Task: estimate the r²SCAN+rVV10 result for HF on an initially clean TiO$_{2}$(101) surface, anatase polymorph (coverage 0.86 per nm², intact).
Answer: deformation energy of the surface 0.20 eV, deformation energy of the adsorbate 0.03 eV, interaction energy of the deformed adsorbate and surface -0.93 eV, nonlocal dispersion term of the adsorption energy -0.10 eV, zero-point energy change on adsorption 0.08 eV and highest harmonic wavenumber of the adsorbate 3401 cm-1

Task: estimate the r2SCAN result for the bcc W(110) / 4 atomic planes of hcp Ti(0001) / fcc Cu(111) junction (listed from the bottom up, matched at 10:9:12 surface cells, strained by up to 2.2%, each crystal's close-packed rows turned from the last one's by 0° then 29°) (remark: an idealized interface).
Answer: interlayer spacing (between the lower W and the Ti) 2.31 Å and shortest W-Ti distance (between the lower W and the Ti) 2.67 Å

Task: estimate the ωB97M-V/SMD//B3LYP-D4 result for the aqueous cleavage of the Si-C bond of Si(OH)3-CH=CH2 (a cluster model of a low-k film, as made or after a plasma) by acid hydrolysis with H3O⁺ (3 further explicit waters, etchant at 1 mol/L, direct path with no adduct) (remark: this method missed its lab check; probably too high, as the hydronium must stay beside the bond).
Answer: Gibbs energy barrier at 25 °C (largest rise from the reactants or any minimum reached first) 139.2 kJ/mol, log10 of the Eyring rate per bond in s⁻¹ (25 °C, 1 mol/L of etchant) -11.6 and log10 of the second-order Eyring rate constant per bond in L mol⁻¹ s⁻¹ (25 °C, dilute limit) -11.6

Task: estimate the HSE06 ΔSCF result for an O atom (bonded to 2 Ga at 1.80 to 1.91 Å and 1 Zn at 1.95 Å; 2.7 Å from the defect's centre; 5.6 Å into the amorphous InGa3Zn2O8 from the interface) at an O vacancy with added N (charge 0; spin moment 1 μB; 6.4 Å into the amorphous InGa3Zn2O8 from the interface) in a stack of amorphous HfO$_{2}$ on an amorphous InGa$_{3}$Zn$_{2}$O$_{8}$ substrate (remark: atoms' shifts narrowly missed their lab check; one small model of the interface; the mean of any spin-split line).
Answer: core-level O 1s binding-energy shift (relative to the same atom without the defect) -0.03 eV

Task: estimate the RPBE on r²SCAN geometries result for Sn interstitial in a-Ti$_{37}$Al$_{27}$C$_{36}$ (relaxed from the largest voids, mean over sites) (remark: not checked against measurements; a learned potential made the glass).
Answer: solution energy (against bulk Sn) 1.38 eV

Q: What does r²SCAN+rVV10 give for Al/F co-substituted rutile TiO$_{2}$ (1 Ti-site Al and 1 O-site F per 8 f.u.) (lowest arrangement found, (110) film clamped to the lattice of RuO2, space group Cm) (remark: not checked against measurements)?
A: The mean bond length of Al is 1.916 Å, the shortest bond of Al is 1.880 Å, the effective coordination number of Al is 5.9, the largest displacement of Al from its ideal site is 0.02 Å, the mean bond length of Ti is 1.942 Å and the shortest bond of Ti is 1.799 Å.

Q: What does PBEsol give for (Zn, Si)-codoped w-AlN with Zn on 25% and Si on 25% of cation sites (stress-free, one quasi-random Al24Zn12Si12N48 cell, lowest unconstrained path found for polarization reversal in 48 formula units) (remark: not checked against measurements)?
A: The switching barrier is 98.1 meV per formula unit.

Q: What does ωB97M-V//ωB97X-D3(BJ) give for the gas-phase dissociation HfPhCl3⁺ → HfPhCl2⁺ (rearranged) + Cl (remark: not checked against measurements)?
A: The dissociation energy at 0 K is 3.03 eV.